| crystal | theory | remark | result |
|---|---|---|---|
| Pb0.5Ba0.5SnO3/LaLuO3 heterojunction on BaSnO3(001) | a dielectric-dependent hybrid+SOC | this method failed a lab check: barrier for electrons | conduction-band offset (LaLuO3 minus Pb0.5Ba0.5SnO3) 4.043 eV |
| Al0.0625Ga0.9375N/Al0.25Ga0.75N on GaN(0001) | HSE06+SOC | - | conduction-band offset (Al0.25Ga0.75N minus Al0.0625Ga0.9375N) 0.214 eV; theoretical band gap of Al0.0625Ga0.9375N 3.346 eV; theoretical band gap of Al0.25Ga0.75N 3.683 eV |
| In0.5625Ga0.4375As0.8125P0.1875/Ga0.5625In0.4375As heterojunction on InP(001) | HSE06+SOC | - | conduction-band offset (Ga0.5625In0.4375As minus In0.5625Ga0.4375As0.8125P0.1875) -0.070 eV; valence-band offset (In0.5625Ga0.4375As0.8125P0.1875 minus Ga0.5625In0.4375As) -0.068 eV; theoretical band gap of In0.5625Ga0.4375As0.8125P0.1875 0.766 eV; theoretical band gap of Ga0.5625In0.4375As 0.627 eV |
| GaP0.125As0.875/Ga0.75Al0.25As heterojunction on GaAs(001) | HSE06+SOC | - | conduction-band offset (Ga0.75Al0.25As minus GaP0.125As0.875) 0.111 eV; valence-band offset (GaP0.125As0.875 minus Ga0.75Al0.25As) 0.112 eV; theoretical band gap of GaP0.125As0.875 1.401 eV; theoretical band gap of Ga0.75Al0.25As 1.623 eV |
| In0.1875Al0.25Ga0.5625As/InP heterojunction on InP(001) | HSE06+SOC | - | conduction-band offset (InP minus In0.1875Al0.25Ga0.5625As) -0.064 eV; valence-band offset (In0.1875Al0.25Ga0.5625As minus InP) 0.429 eV; theoretical band gap of In0.1875Al0.25Ga0.5625As 1.019 eV; theoretical band gap of InP 1.384 eV |
| Ge/Ga0.9375Al0.0625As heterojunction on Ge(110) | HSE06+SOC | this method failed a lab check: barrier for electrons | conduction-band offset (Ga0.9375Al0.0625As minus Ge) 0.034 eV |
| Mg0.8125Cd0.1875S/Cd0.4375Mg0.5625S0.6875Se0.3125 heterojunction on InP(001) | HSE06+SOC | - | conduction-band offset (Cd0.4375Mg0.5625S0.6875Se0.3125 minus Mg0.8125Cd0.1875S) -0.432 eV; valence-band offset (Mg0.8125Cd0.1875S minus Cd0.4375Mg0.5625S0.6875Se0.3125) -0.418 eV; theoretical band gap of Mg0.8125Cd0.1875S 3.697 eV; theoretical band gap of Cd0.4375Mg0.5625S0.6875Se0.3125 2.847 eV |
| CaSn0.25Zr0.75O3/SrHfO3 heterojunction on CaSn0.25Zr0.75O3(001) | a dielectric-dependent hybrid+SOC | this method failed a lab check: barrier for electrons | conduction-band offset (SrHfO3 minus CaSn0.25Zr0.75O3) -0.117 eV |
| SrHf0.75Zr0.25O3/PbZrO3 heterojunction on SrHf0.75Zr0.25O3(001) | a dielectric-dependent hybrid+SOC | this method failed a lab check: barrier for electrons | conduction-band offset (PbZrO3 minus SrHf0.75Zr0.25O3) -1.391 eV |
| AlSb0.75As0.25/In0.3125Al0.6875As0.1875Sb0.8125 heterojunction on GaSb(110) | HSE06+SOC | - | conduction-band offset (In0.3125Al0.6875As0.1875Sb0.8125 minus AlSb0.75As0.25) 0.038 eV; valence-band offset (AlSb0.75As0.25 minus In0.3125Al0.6875As0.1875Sb0.8125) -0.227 eV; theoretical band gap of AlSb0.75As0.25 1.462 eV; theoretical band gap of In0.3125Al0.6875As0.1875Sb0.8125 1.273 eV |
| ZnTe/Ga0.3125Al0.6875Sb heterojunction on GaSb(110) | HSE06+SOC | this method failed a lab check: barrier for electrons | conduction-band offset (Ga0.3125Al0.6875Sb minus ZnTe) -0.065 eV |
| LaScO3/Pb0.5Sr0.5ZrO3 heterojunction on LaScO3(001) | a dielectric-dependent hybrid+SOC | this method failed a lab check: barrier for electrons | conduction-band offset (Pb0.5Sr0.5ZrO3 minus LaScO3) -1.152 eV |
| ZnTe0.75S0.25/Hg0.125Cd0.875S0.9375Te0.0625 heterojunction on InP(001) | HSE06+SOC | - | conduction-band offset (Hg0.125Cd0.875S0.9375Te0.0625 minus ZnTe0.75S0.25) -1.167 eV; valence-band offset (ZnTe0.75S0.25 minus Hg0.125Cd0.875S0.9375Te0.0625) 0.921 eV; theoretical band gap of ZnTe0.75S0.25 1.821 eV; theoretical band gap of Hg0.125Cd0.875S0.9375Te0.0625 1.574 eV |
| Ga0.6875In0.3125P/AlP0.875As0.125 heterojunction on AlAs0.625P0.375(001) | HSE06+SOC | - | conduction-band offset (AlP0.875As0.125 minus Ga0.6875In0.3125P) -0.568 eV; valence-band offset (Ga0.6875In0.3125P minus AlP0.875As0.125) 0.434 eV; theoretical band gap of Ga0.6875In0.3125P 2.111 eV; theoretical band gap of AlP0.875As0.125 1.978 eV |
| Hg0.5625Mg0.4375Se0.125Te0.875/CdTe heterojunction on CdTe(001) | HSE06+SOC | - | conduction-band offset (CdTe minus Hg0.5625Mg0.4375Se0.125Te0.875) 0.388 eV; valence-band offset (Hg0.5625Mg0.4375Se0.125Te0.875 minus CdTe) 0.020 eV; theoretical band gap of Hg0.5625Mg0.4375Se0.125Te0.875 0.858 eV; theoretical band gap of CdTe 1.266 eV |
| GaSb0.3125As0.6875/Al0.4375Ga0.5625As0.8125Sb0.1875 heterojunction on In0.375Ga0.625As(001) | HSE06+SOC | - | conduction-band offset (Al0.4375Ga0.5625As0.8125Sb0.1875 minus GaSb0.3125As0.6875) 0.325 eV; valence-band offset (GaSb0.3125As0.6875 minus Al0.4375Ga0.5625As0.8125Sb0.1875) 0.320 eV; theoretical band gap of GaSb0.3125As0.6875 0.778 eV; theoretical band gap of Al0.4375Ga0.5625As0.8125Sb0.1875 1.422 eV |
| Ge/Ge0.5Si0.5 heterojunction on Ge0.5Si0.5(001) | HSE06+SOC | - | conduction-band offset (Ge0.5Si0.5 minus Ge) -0.238 eV; valence-band offset (Ge minus Ge0.5Si0.5) 0.525 eV; theoretical band gap of Ge 0.681 eV; theoretical band gap of Ge0.5Si0.5 0.968 eV |
| BaSnO3/Pb0.5Sr0.5TiO3 heterojunction on NdScO3(001) | a dielectric-dependent hybrid+SOC | this method failed a lab check: barrier for electrons | conduction-band offset (Pb0.5Sr0.5TiO3 minus BaSnO3) 0.532 eV |
| Al0.3125Ga0.6875Sb/Al0.4375Ga0.5625As0.3125Sb0.6875 on GaSb(001) | HSE06+SOC | - | conduction-band offset (Al0.4375Ga0.5625As0.3125Sb0.6875 minus Al0.3125Ga0.6875Sb) -0.158 eV; valence-band offset (Al0.3125Ga0.6875Sb minus Al0.4375Ga0.5625As0.3125Sb0.6875) 0.114 eV; theoretical band gap of Al0.3125Ga0.6875Sb 0.984 eV; theoretical band gap of Al0.4375Ga0.5625As0.3125Sb0.6875 0.940 eV |
| KTaO3/SrHfO3 heterojunction on KTaO3(001) | a dielectric-dependent hybrid+SOC | this method failed a lab check: barrier for electrons | conduction-band offset (SrHfO3 minus KTaO3) 2.366 eV |
| Cd0.1875Zn0.8125Se/In0.3125Ga0.6875As0.625P0.375 heterojunction on Ge(110) | HSE06+SOC | this method failed a lab check: barrier for electrons | conduction-band offset (In0.3125Ga0.6875As0.625P0.375 minus Cd0.1875Zn0.8125Se) 0.043 eV |
| GaP0.0625As0.9375/GaP heterojunction on AlAs0.6875P0.3125(001) | HSE06+SOC | - | conduction-band offset (GaP minus GaP0.0625As0.9375) -0.022 eV; valence-band offset (GaP0.0625As0.9375 minus GaP) 0.348 eV; theoretical band gap of GaP0.0625As0.9375 1.416 eV; theoretical band gap of GaP 1.741 eV |
| La0.5Y0.5Al0.5In0.5O3/LaAl0.75Y0.25O3 on SrTiO3(001) | a dielectric-dependent hybrid+SOC | this method failed a lab check: barrier for electrons | conduction-band offset (LaAl0.75Y0.25O3 minus La0.5Y0.5Al0.5In0.5O3) 0.245 eV |
| In0.125Al0.0625Ga0.8125As/In0.1875Ga0.8125As0.5625Sb0.4375 on InP(001) | HSE06+SOC | - | conduction-band offset (In0.1875Ga0.8125As0.5625Sb0.4375 minus In0.125Al0.0625Ga0.8125As) 0.134 eV; valence-band offset (In0.125Al0.0625Ga0.8125As minus In0.1875Ga0.8125As0.5625Sb0.4375) -0.278 eV; theoretical band gap of In0.125Al0.0625Ga0.8125As 0.720 eV; theoretical band gap of In0.1875Ga0.8125As0.5625Sb0.4375 0.576 eV |